compound & symmetry & method & remark & polycrystalline longitudinal sound velocity [km s⁻¹] & transverse acoustic velocity v$_T$ in polycrystalline form [km s⁻¹] & Debye temperature (elastic) [K] \\
\hline
NaAgSe & F-43m & PET-OMAD-S+D3(BJ) (machine-learned potential) & - & 3.736 & 1.863 & 225.5 \\
CaMn$_2$NP & Cmcm & DFT-PBEsol & - & 7.427 & 4.074 & 585.0 \\
intermetallic NbVW$_2$ & Fm-3m & MACE-MPA-0 (machine-learned potential) & - & 5.397 & 2.480 & 330.7 \\
Zn$_2$TeSe & Cm & DFT-HSE06 & - & 3.313 & 1.481 & 158.5 \\
Rb$_3$GaH$_6$ (rubidium gallium hydride) & Fm-3m & PET-OMat-S (machine-learned potential) & - & 3.426 & 1.853 & 235.3 \\
Pt7Au & Fm-3m & PET-OMat-S (machine-learned potential) & - & 3.784 & 1.471 & 197.8 \\
intermetallic TiHfNi & Fmmm & DFT-PBEsol & - & 4.235 & 1.569 & 211.2 \\
intermetallic V$_6$RhNi & Pm-3 & PET-OMat-S (machine-learned potential) & - & 6.550 & 3.502 & 492.8 \\
MgRuIrGe (magnesium ruthenium iridium germanide) & F-43m & PET-OMat-S (machine-learned potential) & - & 5.127 & 2.711 & 372.1 \\
Sr$_2$Lu$_2$AgAuS$_6$ & Amm2 & DFT-PBEsol & - & 3.765 & 1.915 & 230.0 \\
KBaSb (potassium barium antimonide) & F-43m & PET-MAD-S 1.6 (machine-learned potential) & - & 3.126 & 1.770 & 162.9 \\
AlIn$_3$AsSb$_3$ & Cm & PET-OMat-S (machine-learned potential) & - & 3.749 & 2.082 & 215.3 \\
CdZrCu4 & F-43m & PET-OMat-S (machine-learned potential) & - & 4.697 & 2.513 & 341.6 \\
antiperovskite Sr$_3$NSb & Pm-3m & DFT-r2SCAN & - & 4.725 & 2.962 & 319.7 \\
Fe2Sb2O7 & C2/m & DFT-r2SCAN & not the ground state & 4.835 & 2.269 & 315.6 \\
BaRaTe$_6$ (barium radium telluride) & P-4 & PBEsol+SOC & - & 2.898 & 1.712 & 174.8 \\
TiSiO$_4$ & F-43m & rigid-ion Morse (force field) & - & 8.934 & 4.216 & 520.2 \\
intermetallic BaPtInSn$_2$ & Imm2 & DFT-PBEsol & - & 3.445 & 1.759 & 197.2 \\
GaAs$_2$ (gallium arsenide) & Pa-3 & PET-OMAD-S (machine-learned potential) & - & 4.012 & 1.964 & 241.7 \\
MgZn3Se4 & P-43m & PET-MAD-S 1.6 (machine-learned potential) & - & 4.416 & 2.355 & 273.2 \\
Mn8N & Fm-3m & MACE-MPA-0 (machine-learned potential) & - & 5.567 & 2.837 & 428.6 \\
L12 VIr$_3$ & - & PET-OMAD-S (machine-learned potential) & - & 5.641 & 3.341 & 461.1 \\
AuGaSeS & C2 & DFT-PBEsol & - & 2.652 & 1.254 & 144.9 \\
intermetallic ZrTaAl$_4$ & F-43m & PET-MAD-S 1.6 (machine-learned potential) & - & 6.553 & 4.081 & 527.3 \\